an O vacancy with added 2 H near the interface of Al2O3 on Ge(001) (0.4 Å into the amorphous Al2O3 from interface 1, the upper (001) face of Ge against Al2O3) was studied in hybrid DFT (HSE06) (remark: one site in one model; this method missed its lab check), where its isotropic hyperfine coupling constant A_iso of the 73Ge nucleus with the most spin density, charge state +1 equals -192.1 MHz.
Within DFT (PBEsol), the band of the Hf-N stretch of N bonded to two C and Hf (mixed with the rock of CH3 bonded to C; 2 modes per cell) at the reacting site after the step Si-H* + Hf(NEtMe)4 → Si-Hf(NEtMe)3* + HNEtMe on Si(111):H with one H on every atop site (1.2 nm² cell) (remark: the product may have lower forms) is found to have an average bond length for the stretching mode of 2.007 angstrom.
Within hybrid DFT (HSE06), a strontium-on-hafnium substitution next to a strontium-on-hafnium substitution in o-hafnium oxide [Pca2_1, orthorhombic] (charge 0, spin 1, about C1 symmetry, nucleus: O with 1 O at 1.46 Å, 2 Hf at 2.09 to 2.56 Å and 2 Sr at 2.39 to 2.48 Å, part of the defect, 3.35 Å from the atom with the most spin) (remark: the electron may be partly the host's own) is found to have an a_iso(¹⁷O) of 0.27 MHz, an axial component of the ¹⁷O hyperfine tensor, (A∥ − A_iso)/2 of -0.33 MHz, a ¹⁷O quadrupole coupling constant of -19.1 MHz, an electric field gradient asymmetry parameter of 0.27, an atomic spin population (Voronoi partitioning) of 0.001 electrons and a p-projected spin magnetization within the atom's PAW sphere of 0.002 electrons.
The band of the bend of OH bonded to Hf (one mode per cell) at the reacting site after the step Hf-O-H* + Ti(OMe)4 → Hf-O-Ti(OMe)3* + MeOH (earlier: HfCl4 binds at O-H and loses Cl as HCl, then H2O replaces the grafted group's Cl with OH, releasing HCl (three times)) on α-cristobalite SiO2(101) with a single-silanol density of 4.9 nm⁻² (1.6 nm² cell) was studied in rev-vdW-DF2 (remark: such values missed their lab check in r2SCAN+rVV10; the product may have lower forms; less sure, as it couples to atoms that were held), where its harmonic frequency equals 393 cm-1.
Within DFT (r2SCAN), polar orthorhombic (Pca21) ZrO2 ((101) film at -1% biaxial strain, uniform polarization reversal with the polar and spacer layers swapping roles) (remark: the same calculation in r2SCAN+rVV10 missed its lab check; another path to the same state is lower; real films switch at far lower fields) is found to have an intrinsic Ec from the steepest slope of the path (forward) of 9.2 MV/cm and an intrinsic coercive field for backward switching, from the steepest slope of the energy path of 9.1 MV/cm.
The reaction GaCH3(g) + H* → GaH(CH3)* (insertion in a surface bond) at a surface Sn atom next to Ge on H-covered Ge(001)-2×1 (2.56 nm² cell) was studied in RPBE//r2SCAN+rVV10 (remark: not checked against measurements), where its adsorption energy before reaction, E(adsorbed) − E(separated) equals 0.01 eV and its reaction energy relative to the separated reactants equals -1.01 eV.
Within RPBE on rescaled rev-vdW-DF2 geometries, outdiffusion of boron at the NbSi2(10-12) surface with Si termination (1.0 B atoms/nm², from its most stable site 2.15 to 4.3 Å deep to that up to 2.15 Å deep) (remark: not checked against measurements; the saddle leads to a state with a displaced host atom) is found to have a ZPE-uncorrected overall barrier of 1.27 eV.
Within LAK on r2SCAN geometries, an O atom (bonded to 4 In at 2.14 to 2.24 Å) in In-Ga-O in the amorphous phase (In:Ga at. ratio 3:1) (defect-free, quenched sample 7) (remark: such values missed their lab check; a learned potential made the glass; the sign means little, as η is near 1) is found to have an oxygen-17 quadrupolar coupling C_Q of -1.75 MHz.
A fluorine-on-oxygen substitution next to an aluminum-on-silicon substitution in sinoite (disilicon dinitride oxide) (charge -1, spin 1/2, about C1 symmetry, nucleus: N with 2 Si at 1.69 to 1.70 Å and 1 Al at 1.87 Å, 3.72 Å from the atom with the most spin) was studied in PBEsol on HSE06 geometries (remark: this charge is never the stable one), where its ¹⁴N Fermi contact hyperfine constant equals 18.2 MHz, its axial part b of the ¹⁴N hyperfine interaction (A∥ = a_iso + 2b) equals 1.50 MHz, its CQ(¹⁴N) equals -1.73 MHz and its atomic spin population (Voronoi partitioning) equals 0.041 electrons.
H abstraction from CH3OH* forming CH3O* and H* on Ru(10-15) functionalized with 1.8 acac per nm² (1.69 nm² cell, acac: acetylacetonate) was studied in rev-vdW-DF2 (remark: the barrier may be too high, as the path starts above the reactants' lowest state), where its O-H bond length in the transition state (breaking bond) equals 1.38 angstrom, its magnitude of the imaginary frequency at the transition state in the rigid-slab approximation equals 1053 cm-1, its transition-state net Bader charge of the adsorbate equals -0.33 e and its ΔZPE‡ (forward) equals -0.23 eV.
Within ωB97M-V//r2SCAN+rVV10, the reaction Y(acac)* + F* + Sn(acac)2(g) → Y(acac)2* + SnF(acac)(g) at the added Y atom (originally bonded to 6 F) on YF3(010) with one added YF3 unit (1.66 nm² cell) (remark: not checked against measurements) is found to have a reaction energy of ligand uptake of -0.26 eV.
Pca2₁ HfO2 with 12.5% Y on cation sites, compensated by vacancies on 3.12% of O sites ((111) film at -2% biaxial strain, one quasi-random Hf28Y4O62 cell, single domain, axis 1 the long one and 3 along the polarization as counted from fluorite) was studied in DFT-LDA (remark: not checked against measurements), where its out-of-plane d33,f of a substrate-clamped film equals -1.73 pm/V.